Cl atom loss from gas-phase TaCl₃Br⁻ to give TaCl₂Br⁻ was studied in ωB97M-V//ωB97X-D3(BJ) (remark: not checked against measurements; a ground state's spin is unsure), where its dissociation energy at 0 K equals 4.92 eV.
Within ωB97M-V//ωB97X-D3(BJ), the gas-phase dissociation BMe(PH3)⁺ (rearranged) → B(PH3) + CH3⁺ (remark: not checked against measurements; a structure keeps a stray imaginary mode; a ground state's spin is unsure) is found to have a dissociation energy at 0 K of 7.76 eV.
the gas-phase dissociation APTES⁺ → CH3CH2OSi(CH2CH2CH2)(OCH2CH3)2⁺ (rearranged) + NH2 (parent molecule: (3-aminopropyl)triethoxysilane) was studied in ωB97M-V//ωB97X-D3(BJ) (remark: not checked against measurements), where its dissociation energy at 0 K equals 1.27 eV.
Within ωB97M-V//ωB97X-D3(BJ), anion dissociation (SnOCl₂⁻ → SnOCl + Cl⁻, gas phase) (remark: not checked against measurements) is found to have a dissociation energy at 0 K of 2.21 eV.
anion dissociation (BiOF⁻ → BiF + O⁻, gas phase) was studied in ωB97M-V//ωB97X-D3(BJ) (remark: not checked against measurements), where its dissociation energy at 0 K equals 3.84 eV.
I atom loss from gas-phase BH₂I⁻ to give BH₂⁻ was studied in ωB97M-V//ωB97X-D3(BJ) (remark: not checked against measurements; a ground state's spin is unsure), where its dissociation energy at 0 K equals 3.91 eV.
the gas-phase dissociation Zn(iPr)2⁻ → Zn(iPr)⁻ + iPr was studied in ωB97M-V//ωB97X-D3(BJ) (remark: not checked against measurements; the ion is at best metastable), where its dissociation energy at 0 K equals 1.33 eV.
the gas-phase dissociation MoCl4(OMe)⁻ → MoCl4 + OCH3⁻ was studied in ωB97M-V//ωB97X-D3(BJ) (remark: not checked against measurements), where its dissociation energy at 0 K equals 4.46 eV.